tetragonal CoNi5Al2 (No. 139) / r2SCAN meta-GGA / maximum magnetic moment on an individual atom 1.68 Bohr magnetons / Js 0.39 T / absolute value of the spin polarization at EF 69 % / energetic preference for ferromagnetism over the lowest-lying alternative ordering 81 meV per magnetic atom
tetragonal MnCo (No. 129) / r2SCAN meta-GGA / maximum magnetic moment on an individual atom 3.47 Bohr magnetons / Js 0.00 T / absolute value of the spin polarization at EF 0.00 % / energetic preference for ferromagnetism over the lowest-lying alternative ordering -124 meV per magnetic atom
cubic Hg2Co2O7 (No. 227) / r2SCAN meta-GGA (remark: the magnetic order is undecided) / maximum magnetic moment on an individual atom 0.85 Bohr magnetons / Js 0.40 T / absolute value of the spin polarization at EF 89 % / energetic preference for ferromagnetism over the lowest-lying alternative ordering 3.2 meV per magnetic atom
triclinic LiZn6Mo16TcO56 (No. 1) / r2SCAN meta-GGA (remark: the magnetic order is undecided) / maximum magnetic moment on an individual atom 2.11 Bohr magnetons / Js 0.03 T / energetic preference for ferromagnetism over the lowest-lying alternative ordering 0.0 meV per magnetic atom
tetragonal YVRu2 (No. 123) / r2SCAN meta-GGA (remark: the magnetic order is undecided) / maximum magnetic moment on an individual atom 0.20 Bohr magnetons / Js 0.04 T / absolute value of the spin polarization at EF 48 % / energetic preference for ferromagnetism over the lowest-lying alternative ordering 3 meV per magnetic atom
monoclinic NaGdBr4 (No. 13) / r2SCAN meta-GGA / maximum magnetic moment on an individual atom 6.96 Bohr magnetons / Js 0.00 T / energetic preference for ferromagnetism over the lowest-lying alternative ordering -1 meV per magnetic atom
monoclinic FeRuSi2 (No. 4) / r2SCAN meta-GGA / maximum magnetic moment on an individual atom 2.03 Bohr magnetons / Js 0.00 T / absolute value of the spin polarization at EF 0.00 % / energetic preference for ferromagnetism over the lowest-lying alternative ordering -7 meV per magnetic atom
rhombohedral La4CuAl3O12 (No. 167) / r2SCAN meta-GGA (remark: the magnetic order is undecided) / maximum magnetic moment on an individual atom 1.06 Bohr magnetons / Js 0.10 T / energetic preference for ferromagnetism over the lowest-lying alternative ordering 0.0 meV per magnetic atom
triclinic GdSn2V8SbO28 (No. 2) / r2SCAN meta-GGA (remark: the magnetic order is undecided) / maximum magnetic moment on an individual atom 6.85 Bohr magnetons / Js 0.12 T / energetic preference for ferromagnetism over the lowest-lying alternative ordering 0.0 meV per magnetic atom
CeTe2I2 (C2/m) / r2SCAN+rVV10 (remark: the magnetic order is undecided) / maximum magnetic moment on an individual atom 0.68 Bohr magnetons / Js 0.00 T
orthorhombic CsCu2PaSe4 (No. 38) / r2SCAN meta-GGA (remark: the magnetic order is undecided) / maximum magnetic moment on an individual atom 0.08 Bohr magnetons / Js 0.00 T / absolute value of the spin polarization at EF 67 % / energetic preference for ferromagnetism over the lowest-lying alternative ordering 1.2 meV per magnetic atom
triclinic Li3Sb4O12 (No. 2) / r2SCAN+rVV10 (remark: the magnetic order is undecided) / maximum magnetic moment on an individual atom 0.41 Bohr magnetons / Js 0.05 T / energetic preference for ferromagnetism over the lowest-lying alternative ordering 0.0 meV per magnetic atom